First-principles data

Formula  Space group  System  Method  Remark  Result
Ge3 N8 Sn3  Pm, monoclinic  uniaxial [001] strain of +2%, laterally clamped  PBE  -  strain energy per atom 2.768 meV per atom; stress along the uniaxial loading direction (positive for tension) 3.644 GPa
HfTiCl8  P2  -  LDA  doubtful: it includes the strain energy of another functional's geometry  formation enthalpy -1.9 eV atom⁻¹